[SG4] Ba2Ag2AsSb [P-6m2], (11-20) surface, 9.4 Å film: EA = 2.84 eV